RuAl (space group Pm-3m), under a constant hydrostatic pressure of 8 GPa, in tension along [111], other stresses relaxed, stress and strain counted from the hydrostatic state | GGA-PBEsol (remark: past the first instability in r2SCAN) | tensile Cauchy stress σ at a strain of 15% 27.7 GPa | tensile Cauchy stress σ at a strain of 17.5% 28.2 GPa | tensile Cauchy stress σ at a strain of 20% 28.0 GPa | tensile Cauchy stress σ at a strain of 22.5% 27.8 GPa | tensile Cauchy stress σ at a strain of 25% 28.0 GPa | tensile Cauchy stress σ at a strain of 27.5% 28.0 GPa
amorphous In-Ga-Zn oxide (In:Ga:Zn = 4:2:3), In atom (neighbours O at 2.09, 2.11, 2.12, 2.15 and 2.17 Å; nearest metal Zn at 3.07 Å; 3.59 Å from the defect) at interstitial H (charge +1; as a hydroxyl; nearest metals Zn at 2.3 Å, In at 2.6 Å, In at 2.6 Å, Zn at 2.6 Å and In at 3.0 Å) | HSE06 ΔSCF on r2SCAN geometries (remark: not checked against measurements; a learned potential made the glass; the structure isn't a minimum in HSE06; includes a lasting rearrangement of the glass; without the cell's charged background, about 0.2 eV higher per unit of positive charge) | In 3d core-level binding energy shift relative to the In average in the defect-free film -0.13 eV
electron-attachment-induced fragmentation of vapor-phase WCl3Br2 into WCl3Br⁻ and neutral Br | B2GP-PLYP-D3(BJ)//ωB97X-D3(BJ) (remark: not checked against measurements) | E_th (thermochemical, 0 K) 0.19 eV
sphalerite-type ZnO with Mg occupying 25% of the cation sublattice, cell and ions relaxed to zero stress, single Zn36Mg12O48 SQS cell | DFT-LDA (remark: the same calculation in HSE06 missed its lab check) | calculated VBM–CBM gap (counting any defect levels) 1.28 eV
(101) surface of α-cristobalite SiO2 bearing 2.4 trimethylsiloxy and 2.4 OH groups per square nanometer, F atom (bonded to Si of the surface; one of 2 alike) of reacted ClF3 (split into CH3Cl (with CH3 from the slab, with no bond to the surface), CH3F (with CH3 from the slab, with no bond to the surface) and 2 × F (on Si)), surface concentration Γ = 0.61 nm⁻² | PBEsol ΔSCF on r2SCAN+rVV10 geometries (remark: not checked against measurements; one of several forms of this termination; other products may be lower) | F 1s XPS chemical shift from gas-phase ClF3 (reference averaged over its chemically distinct F atoms bonded to Cl) -2.27 eV
clean Co(0001), C atom (in C6H6N; bonded to N and 2 C, and to Co of the surface) of the adsorbed product of the step aniline → NHPh* + H* (aniline dissociates at a bond to H), surface concentration Γ = 1.19 nm⁻² | r2SCAN ΔSCF on r2SCAN+rVV10 geometries (remark: its lab check passed, but had no case like this; the product may have lower forms) | binding energy E_b of the carbon 1s level with respect to the Fermi energy after calibration to one experimental line 285.34 eV
wurtzite AlN (space group P63mc), interstitial C, charge 0, spin 1, about Cs symmetry, nucleus: Al with 3 N at 1.86 to 1.87 Å and 1 C at 1.91 Å, 1.91 Å from the atom with the most spin, mean of 2 alike | HSE (remark: the ground state is unsure; the isotropic part lacks core polarization) | smallest-magnitude principal value of the ²⁷Al hyperfine tensor 68.7 MHz | principal ²⁷Al hyperfine coupling of second-largest magnitude 69.7 MHz | principal ²⁷Al hyperfine coupling of largest magnitude 93.5 MHz
initially bare MgO(100), after replacing 11.4 O per nm² by 2 F each, 1.41 nm² cell | r2SCAN+rVV10 (remark: a rebuilt layer, which a real surface needn't reach; the slab may be too thin) | mean net Bader charge before modification, lifted surface Mg atoms bonded to 5 added F atoms 1.74 e | mean net Bader charge after modification, lifted surface Mg atoms bonded to 5 added F atoms 1.79 e
alpha-Al2O3, vacancy–silicon complex (VO–SiAl), minimum-energy configuration at every charge state | DD-r2SCAN (remark: not checked against measurements) | lowest eigenvalue of the elastic dipole tensor in charge state -1, with the Fermi level at the VBM (positive for lattice expansion) 2.6 eV | intermediate principal double-force moment of the defect (elastic dipole, positive = expansive), charge -1, Fermi level at the top of the valence band 7.0 eV | maximum eigenvalue of the elastic dipole tensor P_ij for q = -1 and E_F = E_VBM (positive = expansive) 28.4 eV
bare Mo(110), tetrakis(dimethylamido)hafnium adsorbed on a full inhibitor layer of 3-hexyne (bound by hexyne → C6H9* + ½ H2; 3.3 per nm²), 1.54 nm² cell | rev-vdW-DF2//r2SCAN+rVV10 (remark: not checked against measurements) | energy of molecular adsorption, with negative values meaning bound -0.62 eV
the gas-phase dissociative ionization e⁻ + CHCl2I → CHClI⁺ + Cl + 2 e⁻ | CCSD(T)//ωB97X-D3(BJ) | E_th (thermochemical, 0 K) 11.08 eV
Si dangling bond back-bonded to three O atoms near the Si(001)/SiO2 interface, model 2, 2.6 Å into the amorphous SiO2 from interface 1, total charge 0, reaction: Si-H + HCl → Si-Cl + H2 | r²SCAN (remark: one path at one site in one model; not checked against measurements) | initial-state energy relative to the isolated neutral passivated site and gas-phase HCl -0.03 eV | ΔE_TS relative to a lone neutral passivated DB and HCl gas 1.92 eV | E_final − [E(isolated neutral passivated site) + E(HCl, gas)] -0.44 eV | reaction energy at infinite separation of reactants and products -0.43 eV
H3O⁺-assisted hydrolysis of SiF3–CH3 (a cluster mimicking low-k organosilica) at the Si–C bond in water, no further explicit waters, etchant at 1 mol/L, direct path with no adduct | ωB97M-V/C-PCM//B3LYP-D4 (remark: this method missed its lab check; with so few waters the separated reactants lie too high, so the etchant seems too reactive) | free energy of the pre-reaction complex with respect to the isolated reactants at 25 °C 24.6 kJ mol⁻¹ | Gibbs energy of the transition state relative to the separated reactants (Si-O forms, Si-C breaks and H transfer, 25 °C) 178.9 kJ/mol | G(product complex) − G(separated reactants) at 25 °C 33.3 kJ mol⁻¹
clean Ru(0001), C atom (in C3H9Si; bonded to 3 H and Si, and to Ru of the surface; one of 2 alike) of reacted SiHMe3 (split into C3H9Si (on Ru) and H (on Ru)), surface concentration Γ = 0.99 nm⁻² | PBEsol ΔSCF on r2SCAN+rVV10 geometries (remark: its lab check passed, but had no case like this; other products may be lower) | binding energy E_b of the carbon 1s level with respect to the Fermi energy after calibration to one experimental line 283.66 eV
the gas-phase dissociative ionization e⁻ + TaEtCl → TaCl + C2H5⁺ + 2 e⁻ | CCSD(T)//ωB97X-D3(BJ) (remark: not checked against measurements; a ground state's spin is unsure; spin-contaminated) | E_th (thermochemical, 0 K) 11.23 eV
intermetallic Al8Mo3 (space group No. 12), aluminum interstitial (Al_i), beta = 101° | RPBE (remark: not checked against measurements) | effective E_f of the defect in stoichiometric material at 300 °C 3.64 eV